DFT results

Ti4SnN2O [P-6m2], neutral Ti vacancy (6-fold site), 32-atom cell
functional: LDA
density of states within about 0.4 eV of the Fermi level: 0.533 states/eV per atom

rhombohedral AgAu2PdCa4 [R-3m], neutral Pd-site vacancy, 32 atoms/cell
functional: LDA
density of states within about 0.4 eV of the Fermi level: 0.587 states/eV per atom

WTlOBr4 [C2/m], neutral O vacancy, 28-atom cell
functional: HSE03+SOC
density of states within about 0.4 eV of the Fermi level: 0.416 states/eV per atom

tetragonal SnPd5Ge [P4/mmm], neutral Pd-site vacancy (11-fold site), 28 atoms/cell
functional: PBEsol
density of states within about 0.4 eV of the Fermi level: 0.243 states/eV per atom

Zr2VAl3 [R-3m], neutral Al vacancy, 24-atom cell
functional: r²SCAN
density of states within about 0.4 eV of the Fermi level: 0.861 states/eV per atom

tetragonal GaPt6Ge [I-42m], neutral Ga-site vacancy, 32 atoms/cell
functional: TM
density of states within about 0.4 eV of the Fermi level: 0.587 states/eV per atom

θ-TaN [P-6m2], As at the N position, site fraction 1/18
functional: r²SCAN
density of states within about 0.4 eV of the Fermi level: 0.044 states/eV per atom

hexagonal MoW4C5 [P-6m2]
functional: optB88-vdW
density of states within about 0.4 eV of the Fermi level: 0.188 states/eV per atom
shear modulus (Hill average): 266.6 GPa
Young's modulus (Hill average): 646.8 GPa
elastic constant C11: 670.4 GPa
elastic constant C12: 222.8 GPa
elastic constant C13: 174.5 GPa

A15 Mo3Si [Pm-3n], Nb substituting for Si, 25% Nb
functional: WC
density of states within about 0.4 eV of the Fermi level: 0.566 states/eV per atom

trigonal Nb2TaN3 [P-3m1]
functional: r²SCAN
density of states within about 0.4 eV of the Fermi level: 0.183 states/eV per atom

monoclinic NiPdHf2Si4 [Pm]
functional: r²SCAN
density of states within about 0.4 eV of the Fermi level: 0.448 states/eV per atom

hexagonal Sb2Te [P-3m1], Lu substituting for Sb (site 1 of 3), 1 in 24
functional: r2SCAN+D3(BJ)
density of states within about 0.4 eV of the Fermi level: 0.222 states/eV per atom